Task: estimate the MS1 result for the barium gadolinium oxide BaGdO2 (space group R-3m, #166).
Answer: magnetic moment per atom 1.76 μ_B/atom

Task: estimate the SG4 result for the (001) facet of sodium cadmium arsenide NaCdAs (space group Pnma, #62) (4.0 Å film) (remark: doubtful: it includes the strain energy of another functional's geometry).
Answer: surface energy 0.45 J/m^2

Task: estimate the vdW-DF-cx result for Hf2Ru intermetallic (space group P4/mmm, #123).
Answer: calculated band-gap energy 0.00 eV

Task: estimate the DFT (PBEsol) result for the (100) facet of Fe2CoPt intermetallic (space group I-4m2, #119) (5.4 Å film).
Answer: calculated band-gap energy 0.00 eV

Q: What does PET-OMat-S (machine-learned potential) give for a neutral Cu antisite on the Na site (Cu_Na) in rubidium sodium copper phosphide RbNaCuP (space group P2_1/m, #11) (32-atom cell, from the pure elements)?
A: The energy of formation is 0.82 eV.

Q: What does r2SCAN meta-GGA give for substitutional B on the P site (B_P) (site 4 of 4) in β-ZnP2 (space group P2_1/c, #14) (1 in 16)?
A: The a-axis lattice constant is 8.849 angstrom, the unit-cell parameter b is 7.233 angstrom, the unit-cell parameter c is 7.328 angstrom, the average distance from the dopant site to its 4 nearest neighbors is 2.097 angstrom and the per-atom volume change ΔV/V0 is -2.622 %.

Q: What does DFT (PBEsol) give for CuAgIn12Bi2 (space group I4/mmm)?
A: The cell volume per atom is 24.6 Å^3/atom.

Task: estimate the DFT (PBEsol) result for the (11-20) surface of Co5Cu (space group P-6m2) (4.9 Å film).
Answer: magnetic moment per atom 1.47 μ_B/atom

Q: What does HSE06 hybrid DFT give for Bi substituting for Te (next to 6 Li and 3 Na) in NaLiTe (space group P-62m) (11.1% Bi)?
A: The calculated occupied-unoccupied gap is 0.000 eV.

Task: estimate the MS-PBEl result for a (110) film of TaAuAg (about 8 Å thick, with Cd for the outermost Ag).
Answer: density of electronic states g(E) within roughly 0.2 eV on either side of the Fermi level 0.458 states/eV per atom

Q: What does PET-OMat-S (machine-learned potential) give for Y3Lu3Ru4Ni2 (space group I4/mmm)?
A: The speed of sound (shear waves, polycrystal) is 2.160 km/s and the θD from elastic constants is 270.2 K.

Task: estimate the HSE12 result for a neutral Al vacancy (V_Al) (6-fold site) in SrLa2Ag2Al7 intermetallic (space group C2/m, #12) (36-atom cell).
Answer: density of electronic states g(E) within roughly 0.4 eV on either side of the Fermi level 0.361 states/eV per atom

Q: What does HISS give for the (11-20) facet of barium magnesium bismuth hydride BaMgBiH (space group P3m1, #156) (4.8 Å film)?
A: The calculated direct band gap is 1.898 eV.

Q: What does r2SCAN meta-GGA give for the (101) surface of Sc5Si3 (space group I4/mcm) (7.1 Å film)?
A: The density of electronic states g(E) within roughly 0.2 eV on either side of the Fermi level is 0.966 states/eV per atom.

Task: estimate the optB88-vdW result for Nb2V3Mo2 intermetallic (space group R-3m, #166).
Answer: calculated band-gap energy 0.00 eV

Q: What does SG4 give for substitutional As on the N site (As_N) in Ti2ZnN MAX phase (1 in 8)?
A: The density of electronic states g(E) within roughly 0.4 eV on either side of the Fermi level is 0.593 states/eV per atom.

Q: What does DFT (PBEsol) give for a neutral Zr antisite on the Ti site (Zr_Ti) in zirconium titanium carbide ZrTi3C2 (space group P-3m1, #164) (36-atom cell, from the pure elements)?
A: The energy of formation is 0.21 eV.

Q: What does HSE06 hybrid DFT give for the (110) facet of Ta4VMo intermetallic (space group P4/mmm, #123) (9.0 Å film) (remark: doubtful)?
A: The density of electronic states g(E) within roughly 0.2 eV on either side of the Fermi level is 0.762 states/eV per atom.

Q: What does PET-OMat-S (machine-learned potential) give for the indium nickel germanide InNiGe (space group F-43m, #216) (remark: without LO-TO splitting)?
A: The highest phonon wavenumber at q = 0 (without LO–TO splitting) is 182 cm^-1.

Task: estimate the N12 result for the (010) facet of Sc3NiZn2 intermetallic (space group Cmmm, #65) (13.7 Å film) (remark: doubtful: it includes the strain energy of another functional's geometry).
Answer: surface energy 1.52 J/m^2

Task: estimate the MACE-MPA-0 (machine-learned potential) result for AgAu3Sn4Sb4 (space group P-43m).
Answer: speed of sound (shear waves, polycrystal) 0.643 km/s and θD from elastic constants 72.89 K

Q: What does r2SCAN meta-GGA give for Fe12Ga3Ge (space group Imm2) (remark: doubtful: it includes the strain energy of another functional's geometry)?
A: The E_f is -0.08 eV atom⁻¹.

Q: What does DFT (PBEsol) give for substitutional As on the S site (As_S) (next to 2 Mo and 1 W) in tungsten titanium molybdenum sulfide W2TiMoS8 (space group Pmm2, #25) (1 in 32)?
A: The density of electronic states g(E) within roughly 0.4 eV on either side of the Fermi level is 0.382 states/eV per atom.

Q: What does HSE06 hybrid DFT give for Zr3Ge (space group P1)?
A: The density of electronic states g(E) within roughly 0.4 eV on either side of the Fermi level is 0.745 states/eV per atom.

Q: What does SCAN+rVV10 give for Sc substituting for Hf in HfAuCu4 (space group F-43m) (1 in 4)?
A: The density of electronic states g(E) within roughly 0.4 eV on either side of the Fermi level is 0.432 states/eV per atom.

Q: What does DFT (PBEsol) give for InGa4Al3Sb8 (space group R3m)?
A: The calculated occupied-unoccupied gap is 0.036 eV.

Task: estimate the LAK result for Rb4SSe (space group R-3m, #166) (remark: doubtful).
Answer: hole effective mass (harmonic mean over directions) 3.009 mₑ

Q: What does PET-OMat-S+D3(BJ) (machine-learned potential) give for substitutional Sn on the Zn site (Sn_Zn) in zinc-blende ZnS (space group F-43m, #216) (1 in 16)?
A: The substitution energy E_sub is 2.04 eV.

Task: estimate the r2SCAN meta-GGA result for Sc3PtGa5 intermetallic (space group P-62m, #189).
Answer: density of electronic states g(E) within roughly 0.4 eV on either side of the Fermi level 0.241 states/eV per atom

Task: estimate the HISS result for Ti5Pd (space group Cmmm).
Answer: density of electronic states g(E) within roughly 0.4 eV on either side of the Fermi level 0.704 states/eV per atom, GH 63.33 GPa, Young's modulus E in the Hill approximation 165.2 GPa and polycrystalline Poisson's ratio ν (Hill average) 0.304

Q: What does r2SCAN meta-GGA give for the (11-20) surface of Ba4SSe3 (space group R-3m) (4.6 Å film)?
A: The calculated direct band gap is 3.005 eV.

Task: estimate the HSE06 hybrid DFT result for the (10-10) facet of Pd3Au3Ga2 intermetallic (space group P-62m, #189) (18.3 Å film).
Answer: calculated band-gap energy 0.00 eV